Calculations on gaseous FeCpEt(CO)2 with ωB97M-V//PBE0-D3(BJ) yield an electronic ground-state spin multiplicity of 1.

Calculations on gaseous CBrI2⁺ (cation of: bromodiiodomethyl radical) with ωB97M-V//ωB97X-D3(BJ) yield a ground state multiplicity M of 1.

With ωB97M-V//ωB97X-D3(BJ), we obtain for gaseous OsMe⁺ (cation of: methylosmium) a ground state multiplicity M of 5.

With ωB97M-V//ωB97X-D3(BJ), we obtain for gaseous Si(NH2)(NMe2) (name: amido(dimethylamido)silicon) a ground state multiplicity M of 1.